Cu3Au-type PtNi3 (ε_biax = +1.5% in the (001) plane) was studied in r2SCAN+SOC, where its magnetic moment per atom equals 0.70 μB/atom. In experiments on unstrained PtNi3 (Cu3Au type, Pm-3m), the saturation moment per atom is 0.415 μB (0 K, ordered state).

YNi3Al2 (space group Cmmm) (on the lattice of YNi3Ga2) was studied in HISS, where its N(E) within ~0.2 eV of EF equals 0.505 states/eV per atom.

Y4SeO3F4 (space group I4mm) was studied in DFT (PBEsol) (remark: doubtful), where its hole effective mass (harmonic mean over directions) equals 0.748 m0.

Within DFT-LDA, Bi2STeCl2 (space group P3m1) is found to have a V/N of 28.6 Å³ per atom.

Sr6SnGeNF (space group F-43m) was studied in SG4, where its V/N equals 27.1 Å³ per atom.

Within rVV10, Sc2O2Se (space group P-3m1) (-2% uniaxial strain along [0001]) is found to have an E_strain of 3.335 meV/atom and a uniaxial stress σ (positive in tension) of -3.529 GPa.

Within r2SCAN meta-GGA, Sr2RhGaN (space group P4/mmm) is found to have a N(E) within ~0.2 eV of EF of 0.588 states/eV per atom, a Drude plasma energy ħω_p averaged over directions of 5.105 eV, a Drude plasma frequency for light polarized in the basal plane of 4.476 eV, an intraband plasma frequency ωp (E ∥ c) of 6.174 eV, an orientationally averaged ρλ figure of merit of 11.92 10⁻¹⁶ Ω m² and a ρλ perpendicular to the c-axis of 14.87 10⁻¹⁶ Ω m².

Within SCAN+rVV10, Pt3STeSe4 (space group P1) is found to have a mixing enthalpy with respect to R3 Pt3SSe5 and R3 Pt3STe5 of 11.71 meV/atom.